formula  space group  system  theory  remark  result
zinc-blende GaSb  F-43m  interstitial H, charge -1, no free-carrier scattering, 1e20 defects/cm³  PBEsol (partly with r2SCAN force constants) + T-matrix and Boltzmann transport  the same calculation in r2SCAN missed its lab check on dopants that give free carriers; the defect's scattering is probably a little low; from a small supercell, whose images affect the defect strongly; the host's gap nearly or wholly closes in this functional  lattice thermal conductivity κ_L at 300 K with the defect modeled as a massless force-constant perturbation 14.9 W m⁻¹ K⁻¹
GaInO4Zn  R3m  Br_O center, ordered cell, site: O (nearest neighbors 1 Ga, 3 Zn), charge state: +1, defect conc.: 1e20 cm^-3, carrier scattering excluded, directional avg.  r2SCAN + T-matrix and Boltzmann transport  this method missed its lab check on dopants that give free carriers; the defect's scattering is probably a little low; the real, disordered material conducts heat much less well  lattice thermal conductivity κ_L at 300 K including only the force-constant perturbation of the defect 20.0 W m⁻¹ K⁻¹
beta-Si3N4  P63/m  Rh on Si's site, charge +1, no free-carrier scattering, averaged over directions  HSE06 (partly with r2SCAN force constants) + T-matrix and Boltzmann transport  the same calculation in r2SCAN missed its lab check on dopants that give free carriers; the defect's scattering is probably a little low; may not be converged in the phonon mesh; this method makes the pure crystal's conductivity far too high  lattice thermal conductivity at 300 K for a defect concentration of 1 × 10¹⁷ cm⁻³ 203 W m⁻¹ K⁻¹; 300 K lattice thermal conductivity at a defect density of 1E18 cm-3 193 W m⁻¹ K⁻¹; phononic thermal conductivity at 300 K with 1 × 10¹⁹ defects per cubic centimetre 142 W m⁻¹ K⁻¹; lattice thermal conductivity at 300 K for a defect concentration of 1 × 10²⁰ cm⁻³ 62.4 W m⁻¹ K⁻¹
boron nitride  No. 216  substitutional copper impurity at the boron site, q = -1, 1 unpaired spin, defect density 1e20 cm⁻³, without phonon-carrier scattering  HSE06 (partly with r2SCAN force constants) + T-matrix and Boltzmann transport  the same calculation in r2SCAN missed its lab check on dopants that give free carriers; the defect's scattering is probably a little low; leaves out scattering by the defect's spin or reorientation; rough, as its electronic state depends on the k-points; the force constants are rough  lattice thermal conductivity at 300 K with a boundary scattering length of 20 nm 52.4 W m⁻¹ K⁻¹; lattice thermal conductivity at 300 K with a boundary scattering length of 100 nm 111 W m⁻¹ K⁻¹; lattice thermal conductivity at 300 K with a boundary scattering length of 1000 nm 164 W m⁻¹ K⁻¹
wurtzite InN  P63mc  O_i center, defect charge +1, spin moment 1 μ_B, n_def = 1×10²⁰ cm⁻³, scattering by free carriers excluded, direction-averaged  HSE06 (partly with r2SCAN force constants) + T-matrix and Boltzmann transport  the same calculation in r2SCAN missed its lab check on dopants that give free carriers; the defect's scattering is probably a little low; leaves out scattering by the defect's spin or reorientation; from a small supercell, whose images affect the defect strongly; rough, as an atom is too loosely held to be harmonic  lattice thermal conductivity at 300 K with a boundary scattering length of 20 nm 10.1 W m⁻¹ K⁻¹; lattice thermal conductivity at 300 K with a boundary scattering length of 100 nm 22.0 W m⁻¹ K⁻¹; lattice thermal conductivity at 300 K with a boundary scattering length of 1000 nm 41.0 W m⁻¹ K⁻¹
4H-CSi  -  Fe_Si center, 4H polytype, hexagonal silicon site, q = +2, 2 unpaired spins, without phonon-carrier scattering, defect density 1e20 cm⁻³  r2SCAN + T-matrix and Boltzmann transport  this method missed its lab check on dopants that give free carriers; the defect's scattering is probably a little low; leaves out scattering by the defect's spin or reorientation  κ_L (⊥ c, 300 K) 239 W m⁻¹ K⁻¹; lattice contribution to the thermal conductivity in the c direction at 300 K 212 W m⁻¹ K⁻¹
β-Ga2O3  C2/m  V on Ga's site, octahedral Ga site, charge +2, no free-carrier scattering, 1e20 defects/cm³, averaged over directions  HSE06 (partly with r2SCAN force constants) + T-matrix and Boltzmann transport  the same calculation in r2SCAN missed its lab check on dopants that give free carriers; the defect's scattering is probably a little low; the change in the bonds probably reaches beyond the atoms calculated  lattice thermal conductivity κ_L at 300 K including only the force-constant perturbation of the defect 12.8 W m⁻¹ K⁻¹
zincblende SeZn  -  Al_Zn center, defect charge +1, concentration 1e20 cm⁻³, carrier-phonon scattering not included  HSE06 (partly with r2SCAN force constants) + T-matrix and Boltzmann transport  the same calculation in r2SCAN missed its lab check on dopants that give free carriers  lattice thermal conductivity at 300 K with defect scattering from the mass difference only 16.3 W m⁻¹ K⁻¹